Crystal & Space group & System & Method & Remark & r2SCAN+U direction-averaged lattice thermal conductivity κ_L at 300 K [W/mK] \\
\hline
nickel tantalate & P42/mnm, tetragonal & temperature: 300 & Boltzmann equation in r2SCAN+U & without scattering by spins & 6.50 \\